First-principles data

PO* on Al-terminated Al<sub>3</sub>Ta(110); r2SCAN+rVV10//rev-vdW-DF2 (remark: the same calculation in rev-vdW-DF2 missed its lab check); formation energy (against H2O(g), PH3(g) and H2(g)): -0.88 eV
clean TiN (100) facet, reaction [C4H9S]* + HfCl4 → Cl* + [C4H9S]HfCl3 at a full inhibitor layer of butanethiol (bound by BuSH → C4H9S* + ½ H2; 5.6 per nm²), 1.78 nm² supercell, gas pressure 10 Pa; transition-state theory on optB88-vdW//r2SCAN+rVV10 (remark: not checked against measurements; from a constrained structure, not a true saddle; in the adsorbed product the ligand only bridges to the surface; other bonds change too; the reference layer relaxed to a lower form; the top may be a constrained point on the way into the layer; with estimated vibrations); log10 of the net rate per site in s⁻¹, ignoring competing reactions (150 °C): -29.5; log10 of the net rate per site in s⁻¹, ignoring competing reactions (250 °C): -24.0; log10 of the net rate per site in s⁻¹, ignoring competing reactions (350 °C): -20.2
isolated neutral S–Kr atom pair, lowest-lying state found, measured from the free-atom dissociation limit; scalar-relativistic LDA (remark: not checked against measurements); interaction energy (1.1 Å apart): 75.16 eV; interaction energy (1.2 Å apart): 48.71 eV; interaction energy (1.3 Å apart): 31.18 eV; interaction energy (1.4 Å apart): 19.71 eV; interaction energy (1.5 Å apart): 12.29 eV; interaction energy (1.6 Å apart): 7.518 eV
Si<sub>3</sub>N<sub>4</sub>, lattice N atom given an initial recoil energy, β-phase Si<sub>3</sub>N<sub>4</sub>, primary knock-on atom off the C<sub>3</sub> axes, 3-fold coordinated by Si, 182-atom simulation cell at 0 K, launched in the [-0.17 0.03 0.14 1] direction, 56° from head-on with a bonded neighbour, aimed to miss the Si atom 1.0 Å ahead by 1.4 Å; r2SCAN molecular dynamics (remark: not checked against measurements); energy stored in the relaxed damage (after a recoil of 20.6 eV): 9.97 eV
isolated chromium atom on a free-standing hexagonal BN monolayer with a quadruple vacancy, formed by removing one N atom and the three atoms bonded to it; rev-vdW-DF2 on r2SCAN+rVV10 geometries (remark: the same calculation in r2SCAN+rVV10 missed its lab check); binding energy (at its deepest site, against the free atom, positive if bound): 7.18 eV; energy relative to an adatom on the pristine sheet (at its deepest site): -6.94 eV
one Ne atom on free-standing graphene with a divacancy; HSE06-D3(BJ) on r2SCAN+rVV10 geometries (remark: r2SCAN+rVV10 missed its lab check on the few such cases measured; partly strain, at r2SCAN+rVV10's lattice constant); energy relative to the free gas (at the transition state for passing through): 6.06 eV; barrier to pass through the sheet from its physisorption well: 6.09 eV
WSi2 (I4/mmm), C11b structure, under a constant hydrostatic pressure of 4 GPa, in tension along [100], other stresses relaxed, stress and strain counted from the hydrostatic state; DFT (r2SCAN); distance between the Si-Si neighbours that the load stretches most (at 12.5% tensile strain): 2.712 Å
interstitial C near the interface of SiO2 on 4H-SiC(1-100), 0.9 Å into the 4H-SiC from interface 1, bonded to 3 C at charge +2, bonded to 3 C + 1 Si at charge -4; HISS (remark: one site in one model; shallow levels aren't counted; includes a wider rearrangement of the stack; the defect moves or rebonds away from this site); stable charge with the Fermi level at the VBM of 4H-SiC: 2 e; stable charge with the Fermi level at the CBM of 4H-SiC: -4 e
hydroxylated α-cristobalite SiO<sub>2</sub>(101) (4.9 OH/nm², single silanols), etch step (*O)3Ti(OH) + HF(g) → (*O)3TiF + H2O(g) (HF replacing OH; Ti in place of the reacting Si atom), 1.63 nm² slab model; HSE06-D3(BJ)//r2SCAN+rVV10 with a ωB97M-V cluster correction (remark: r2SCAN+rVV10 missed its lab check on barriers; a higher saddle may lie on the way; the saddle covers only a later part of the step; the saddle covers only part of the step); reverse barrier (from the adsorbed products): 0.18 eV
one N atom replacing one O atom in a-Ga<sub>2</sub>O<sub>3</sub>, on a threefold-coordinated O site with Ga neighbors at 1.86, 1.86 and 1.91 Å in the pristine host; hybrid DFT (HSE06) (remark: a learned potential made the glass; not checked against measurements, and a related check on crystals missed; one site in one model); reaction energy of filling the O vacancy (negative if favourable) (from ½N2, charge 0 when empty and -1 when filled, Fermi level at the conduction band minimum): -1.12 eV; reaction energy of filling the O vacancy (negative if favourable) (from ½N2, charge +2 when empty and -1 when filled, Fermi level at the conduction band minimum): -3.96 eV
amorphous mixed oxide of indium, gallium and zinc in the atomic proportions 2:1:1, O atom (neighbours Ga at 1.82 Å (which has 4 O), Zn at 1.94 Å (3 O), Zn at 1.95 Å (5 O); 2.73 Å from the defect) at interstitial H (charge -1; as H on metal; nearest metals Zn at 1.6 Å, Ga at 1.8 Å, In at 3.0 Å, In at 3.2 Å and Zn at 3.3 Å); HSE06 ΔSCF on r2SCAN geometries (remark: not checked against measurements; a learned potential made the glass; usually not the lowest form at this charge; without the cell's charged background, about 0.2 eV higher per unit of positive charge); core-level O 1s binding-energy shift (relative to its element's mean in the defect-free film): -0.58 eV
3C-SiC (F-43m) with P on 1.56% of the Si sites (7.6×10²⁰ cm⁻³), periodic array of neutral dopants, at the undoped r2SCAN lattice, no spin-orbit coupling; DFT (r2SCAN) (remark: the same calculation in HSE06 missed its lab check); theoretical change in the band gap on doping (between the host-like band edges): -0.015 eV
substitutional nitrogen impurity (N_O) in an amorphous oxide of In and Zn in the atomic ratio 1:1, oxygen position formerly bound to zinc at 1.93, 1.95 and 2.18 Å and indium at 2.05 Å, Fermi level at the bottom of the conduction band, relative to half a molecule each of N<sub>2</sub> and O<sub>2</sub>; HISS (remark: a learned potential made the glass; not checked against measurements, and a related check on crystals missed; one site in one model); formation energy (charge +1): 5.58 eV; formation energy (charge -1): 4.25 eV
ceria (CeO<sub>2</sub>) (Fm-3m, cubic), Mg replacing Ce; r2SCAN with HSE06 band edges (remark: such peaks were too low in GaN); emission peak if radiative (electron capture at charge +1): 1.66 eV
CdMo6Se8 (R-3), r2SCAN structure; DFT (PBEsol); ballistic conductance per area (across the (0001) plane): 0.187 ×10¹⁵ S/m²; ballistic conductance per area (across the (10-10) plane): 0.178 ×10¹⁵ S/m²; ballistic conductance per area (across the (11-20) plane): 0.174 ×10¹⁵ S/m²; ballistic conductance per area (across the (10-11) plane): 0.179 ×10¹⁵ S/m²
F/AlN(0001) at θ = 0.75 F per surface Al, surface Al atom (bonded to 3 N, and to C of the adsorbate; 1.7 Å below the adsorbate-free surface's top heavy atom) beside reacted AlMe2Cl (split into C2H6Al (on Al and F) and Cl (on Al)), at a coverage of 1.00/nm²; PBEsol ΔSCF on r2SCAN+rVV10 geometries (remark: its lab check passed, but had no case like this; the slab has an unscreened polarization field; the slab's own field lowers the top's lines by roughly 0.55 eV against the substrate's; its calibration, in a metal, may not carry over; other products may be lower); core-level Al 2p3/2 binding energy (from the vacuum level of the adsorbate-free surface, calibrated to one measured line): 79.91 eV